DFT results

[vdW-DF2] adsorbed TiCl₄ on bare Ru(101̄0), coverage 1.09 per nm², intact: shortest bond from adsorbate Ti to surface Ru = 2.51 Å